Simulation summary

| formula | system | method | remark | stable defect charge at E_F − E_V = 0, with E_V that of Al0.25Ga0.75N [e] | q (E_F at Al0.25Ga0.75N CBM) [e] |
|---|---|---|---|---|---|
| Ge substituting for the Ga of a Ga dangling bond with three N back-bonds near the interface of Si3N4 on the polar faces of Al0.25Ga0.75N | 0.6 Å deep in Al0.25Ga0.75N, measured from interface 1, its cation face (0001) adjoining Si3N4 | r²SCAN | one site in one model; shallow levels aren't counted | 2 | 0.00 |